Task: estimate the PW91 result for a (100)-cut slab of AgIn (about 7 Å thick (on the ordered crystal's own axes), with Sn for the outermost In).
Answer: average DOS within approximately ±0.2 eV of the Fermi level 0.580 states/eV per atom

Q: What does PBE0@PBE give for trigonal Cd2ZnS2Se(11-20) surface [P3m1] (6.2 Å film)?
A: The computed min. direct gap is 3.383 eV.

Task: estimate the HSE06@PBE result for 6H-ZnS(10-10) surface (10.9 Å film).
Answer: computed band gap Eg 2.14 eV
Measurements on bulk ZnS (6H, P63mc) find a band gap of 3.84 eV.

Task: estimate the MACE-MPA-0 (machine-learned potential) result for orthorhombic BaCaZr2O6(100) surface [Imm2] (5.8 Å film).
Answer: surface energy σ 0.83 J m⁻²

Q: What does GGA-PBE give for the (11-20) surface of WMoN2 [P3m1] (5.9 Å film) (remark: doubtful: the gap is so narrow that the bands may be crossed or inverted)?
A: The computed band gap Eg is 0.09 eV.

Task: estimate the PW91 result for the (001) surface of rock-salt ScP [Fm-3m] (15.8 Å film) (remark: doubtful: it includes the strain energy of another functional's geometry).
Answer: surface energy σ 0.72 J m⁻²

Q: What does r²SCAN give for a neutral arsenic vacancy (VAs) (next to 4 Sc and 2 Th) in cubic ThSc3As4 [Pm-3m] (32-atom cell)?
A: The average nearest-neighbor outward relaxation at the defect site is 0.053 Å and the maximum host-atom displacement is 0.129 Å.

Task: estimate the GW (G0W0 from PBE) result for tetragonal In2Te5 [I4/m].
Answer: computed band gap Eg 1.22 eV

Q: What does GGA-PBEsol give for monoclinic In4Al4P4SbAs3 [Cm]?
A: The theoretical density is 4.334 g cm⁻³, the average distance from each atom to its closest neighbor is 2.453 Å, the lattice parameter a is 14.28 Å, the cell parameter along the b axis is 8.253 Å, the lattice parameter c is 8.253 Å and the β (conventional cell) is 125.2 deg.

Task: estimate the GGA-PBE result for the (111) surface of Co [Fm-3m] (8.1 Å film).
Answer: average distance from each atom to its closest neighbor 2.426 Å, vertical distance between the film's topmost and bottommost nuclei 6.003 Å and shortest interatomic contact 2.426 Å

Q: What does MACE-MPA-0 (machine-learned potential) give for the (100) surface of Ga4AlPAs4 [Imm2] (4.0 Å film)?
A: The surface energy σ is 0.57 J m⁻².

Q: What does GGA-PBEsol give for Y3Sb2As [Immm] (remark: doubtful: it includes the strain energy of another functional's geometry)?
A: The ΔEf is -1.30 eV atom⁻¹.